Computed values

| Crystal | Symmetry | System | Method | Remark | Formation energy [eV per atom] | expt. |
|---|---|---|---|---|---|---|
| PbO | P63mc | - | r²SCAN+rVV10 | - | -1.06 | PbO (red, P4/nmm): formation enthalpy -218.99 kJ/mol (298 K) |
| Pd2 W3 | I4/mmm | - | PET-OMAD-S (machine-learned potential) | - | 0.11 | - |
| Mg3 Pt3 Zn2 | Immm | - | MS1 | doubtful: it includes the strain energy of another functional's geometry | -0.70 | - |
| Rb5AgAs2 | R-3m | - | WC | - | -0.42 | - |
| Co2Hf3Ge4 | C2/m | - | PET-OMat-S (machine-learned potential) | - | -0.54 | - |
| Al4 Cu1 Ir1 Ni4 | Cm | - | WC | doubtful: it includes the strain energy of another functional's geometry | -0.58 | - |
| Al1 Bi2 Sr1 | P4/mmm | - | LDA | - | -0.35 | - |
| zinc-blende ZnS | - | - | HSE06 | - | -0.97 | formation enthalpy -205 kJ/mol (zincblende, 298 K) |
| Co6 Ru1 | C2/m | - | PBEsol | - | 0.12 | - |
| Ga13 P2 | R3̄m | - | PET-MAD-S 1.6 (machine-learned potential) | - | 0.01 | - |
| Al1 Au1 Pd2 | P4/mmm | - | r2SCAN | - | -0.64 | - |
| Cu3ClI2 | Imm2 | - | HSE06 | doubtful: it includes the strain energy of another functional's geometry | -0.48 | - |
| Al1 Fe3 Pt4 | Pmmm | - | LDA | - | -0.38 | - |
| C1 N1 O2 Ta4 | P4/mmm | - | MACE-MPA-0 (machine-learned potential) | doubtful: it relaxed to a cell whose proportions differ from the given one's by over 8% | -1.19 | - |
| Ag1 Cl1 K2 | Cmcm | - | SevenNet-0 (machine-learned potential) | doubtful: it relaxed to a cell whose proportions differ from the given one's by over 8% | -1.02 | - |
| Ti2CoAl5 | C2/m | - | PET-OMat-S (machine-learned potential) | - | -0.26 | - |
| Cd1 Pb1 Sn1 Te3 | Imm2 | - | PET-OMat-S (machine-learned potential) | - | -0.33 | - |
| ordered In₀.₆Al₀.₄P₀.₈As₀.₂ | R3m | - | AM05 | doubtful: it includes the strain energy of another functional's geometry | -0.30 | - |
| Cs2 Ir1 O6 Rb1 | Fm3̄m | - | rev-vdW-DF2 | - | -1.19 | - |
| Al6 Co2 Ni1 Rh2 Ru1 | Pmm2 | - | PBEsol | - | -0.79 | - |
| SrIn | R-3m | started as R-3m | HSE06 | - | -0.37 | - |
| Mg2AuCu3 | R-3m | - | PBEsol | - | -0.24 | - |
| W2Mo2SeTe7 | P3m1 | - | rev-vdW-DF2 | - | -0.20 | - |
| Co1 Cr1 La2 O6 | R3̄ | - | PBE+U | - | -2.89 | - |
| Ir4 Pd1 V5 | P4/mmm | - | r2SCAN | - | -0.50 | - |
| Ag1 Mo1 Ru5 W1 | Amm2 | - | PET-MAD-S 1.6 (machine-learned potential) | - | 0.15 | - |
| Ag1 Co2 In2 Pd3 | R3m | - | optPBE-vdW | doubtful: it includes the strain energy of another functional's geometry | -0.01 | - |
| MnNi4 | I4/m | - | BEEF-vdW | doubtful: it includes the strain energy of another functional's geometry | -0.04 | - |
| Cu4 Ti5 W1 | P4/mmm | - | PBEsol | - | -0.05 | - |
| Al4 Co2 Cu1 | R3̄m | - | GAM | doubtful: it relaxed to a cell whose proportions differ from the given one's by over 8% | -0.20 | - |
| S1 Te2 Zn3 | P1 | - | PBEsol | - | -0.36 | - |
| As2 Na4 Sr1 | R3̄m | - | mBEEF | - | -0.69 | - |